First-principles data

At the DFT-PBEsol level, Ta₃Nb₃CN₅ (Cm) (-1.6% biaxial strain parallel to (001)) shows a lattice constant a of 11.94 Å, a lattice constant b of 2.926 Å, a lattice constant c of 7.588 Å, a density of 12.15 g/cm³, a mean distance to the nearest neighbour of 2.161 Å and a shortest distance from N to its first shell of neighbours of 2.144 Å.